Calculated properties

MACE-MPA-0 (machine-learned potential) predicts that YScCS (space group R3m) (remark: without LO-TO splitting) has a maximum zone-center phonon frequency (no LO-TO splitting) of 455 cm^-1.

PBEsol gives a (100) slab of Pt₄Ni₃Sn (space group I4/mmm) (thickness t = 5.8 Å) a WF of 5.15 eV.

LDA gives the (11-20) surface of Hf2PdNi3Al2 (space group P3m1) (10.2 Å film) a calculated electronic band gap of 0.00 eV.

LDA gives the (110) surface of W2Mo (space group I4/mmm) (11.1 Å film) (remark: doubtful: it includes the strain energy of another functional's geometry) a γ_surf of 3.56 J m-2.

PET-OMat-S+D3(BJ) (machine-learned potential) gives Zn₄SnGe₃N₈ (space group P1) a Hill-averaged shear modulus G_H of 85.08 GPa, a VRH Young's modulus of 216.5 GPa, a largest normal-mode wavenumber at the simulation cell's Brillouin-zone center of 731.4 cm^-1, a formation energy referenced to the Pna21 phases of ZnGeN₂ and ZnSnN₂ of 10.03 meV per atom, a ν_H of 0.272 and a longitudinal sound speed in the polycrystalline material of 6.651 km s⁻¹.

HSE12 predicts that a neutral tellurium antisite on the arsenic site (Te_As) in Pd₇ZnAs₂Te₂ (space group I4/mmm) (24-atom supercell) has a N(E) within ~0.4 eV of E_F of 0.279 states/eV per atom.

r2SCAN predicts that oxygen at the nitrogen position (O_N) (site 3 of 3) in Ti₂HfCN₂ (space group P-3m1) (1 of 16 replaced) has a lattice parameter a of 3.101 Å, a lattice constant c of 15.10 Å, an average distance from the dopant site to its 6 nearest neighbors of 2.308 Å and a relative change in mean atomic volume of 0.057 %.

N12 gives a (001) slab of Hf₂CrN₃ (space group Immm) (thickness t = 9.2 Å) a N(E) within ~0.2 eV of E_F of 0.470 states/eV per atom, a spin polarisation near the Fermi level of -13.84 % and a largest local spin magnetic moment μ_spin of 2.378 Bohr magnetons.

HSE06 predicts that a neutral silver interstitial (Agᵢ) in Mg₃Y₃AuAgCu (space group P3) (27-atom supercell) has a N(E) within ~0.4 eV of E_F of 0.583 states/eV per atom.

r2SCAN gives the (110) surface of Rh4Al (space group I4/m) (12.6 Å film) a N(E) within ~0.2 eV of E_F of 1.119 states/eV per atom.

vdW-DF3-opt2 gives B2 PdCu a N(E) within ~0.4 eV of E_F of 1.113 states/eV per atom.

PBEsol gives ScCuAg₄ (space group R3m) a heat of formation of -0.09 eV per atom.

optPBE-vdW gives a neutral Pd vacancy in CaCoPdGe2 (space group I-4m2) (25-atom cell) a N(E) within ~0.4 eV of E_F of 0.627 states/eV per atom, a spin polarisation near the Fermi level of -1.24 %, a net spin magnetic moment per cell of 2.55 Bohr magnetons and a largest local spin magnetic moment μ_spin of 0.817 Bohr magnetons.

AM05 predicts that a neutral Zr-on-In antisite in ScZr9In2 (space group P4/mmm) (24-atom cell, from the pure elements) (remark: doubtful: it includes the strain energy of another functional's geometry) has a ΔE_f of 1.53 eV.

HSE12 gives Pb₅STeSe₃ (space group Imm2) (remark: doubtful: it includes the strain energy of another functional's geometry) a formation energy referenced to the Immm phases of Pb₅SSe₄ and Pb₅STe₄ of 13.21 meV per atom.

HSE06 predicts that oxygen at the boron position (O_B) (site 1 of 5) in MgB₇ (space group C2/m) (1 of 56 replaced) has a calculated highest occupied to lowest unoccupied eigenvalue gap of 0.453 eV, a net spin magnetic moment per cell of 1 Bohr magnetons and a largest local spin magnetic moment μ_spin of 0.125 Bohr magnetons.